First-principles data

monoclinic Nb1 O8 Ta1 Y2 (C2), (001) in-plane biaxial strain of +2%; SevenNet-l3i5 (machine-learned potential); atomic volume: 13.0 Å3/atom
half-Heusler ScPdSb (F-43m), +2.25% biaxial strain in the (110) plane; r2SCAN+rVV10; atomic volume: 21.7 Å3/atom